With PBE+D3(BJ), we obtain for trigonal PbAl₂SnO₆ (P-3m1, no. 164) an electronic DOS in a window of about ±0.2 eV centered on the Fermi energy of 0.113 states/eV per atom.

Calculations on CaAu2ZrSe4 (Imm2) (on the lattice of PbAu2ZrSe4) with LDA yield an electronic DOS in a window of about ±0.2 eV centered on the Fermi energy of 0.157 states/eV per atom.

With WC, we obtain for Heusler Rh2CuSn (Fm-3m) an electronic DOS in a window of about ±0.2 eV centered on the Fermi energy of 0.387 states/eV per atom and a Fermi velocity averaged over the Fermi surface of 5.206 10⁵ m/s.

Calculations on In2Mn2N3Cl3 (P-6m2) (on the lattice of Y2Mn2N3Cl3) with PBE yield an electronic DOS in a window of about ±0.2 eV centered on the Fermi energy of 0.165 states/eV per atom, a near-E_F spin polarization of 50.89 % and a highest spin moment of any atom of 3.694 μ_B.

With r2SCAN, we obtain for monoclinic RuPd₂NiSi₄ (Pm, no. 6) an electronic DOS in a window of about ±0.2 eV centered on the Fermi energy of 0.238 states/eV per atom.

Calculations on monoclinic HfTiGe₂Si₂ (C2, no. 5) with PBE yield an electronic DOS in a window of about ±0.2 eV centered on the Fermi energy of 0.351 states/eV per atom.

With rev-vdW-DF2, we obtain for rhombohedral CdSiP₂ (R3m, no. 160) an electronic DOS in a window of about ±0.2 eV centered on the Fermi energy of 0.272 states/eV per atom and a Fermi velocity averaged over the Fermi surface of 3.412 10⁵ m/s.

With PBE+SOC, we obtain for alpha-WSi₂ (-2.4% (001) biaxial strain, out-of-plane dimension fixed) an electronic DOS in a window of about ±0.2 eV centered on the Fermi energy of 0.094 states/eV per atom.